DFT results

Formula, Space group, Functional, Result
trigonal GeSi₇O₁₆, P3₁21, r²SCAN, "frequency of the highest phonon mode 1223 cm⁻¹; ω_LO,max at Γ 1223 cm⁻¹; mean phonon frequency 549 cm⁻¹; Debye characteristic temperature from the first moment of the phonon spectrum 1053 K; largest phonon band gap 159 cm⁻¹; energy of zero-point lattice vibrations 102.1 meV per atom"
Nd2MoO4(SeO3)2, P-1, r²SCAN, r.m.s. amplitude of vibration of selenium parallel to the a axis at 298 K 0.075 Å; r.m.s. amplitude of vibration of selenium parallel to the b axis at 298 K 0.080 Å; 298 K rms displacement ⟨u_c²⟩^(1/2) of selenium atoms 0.080 Å; r.m.s. amplitude of vibration of oxygen parallel to the a axis at 298 K 0.104 Å; r.m.s. amplitude of vibration of oxygen parallel to the b axis at 298 K 0.103 Å; 298 K rms displacement ⟨u_c²⟩^(1/2) of oxygen atoms 0.106 Å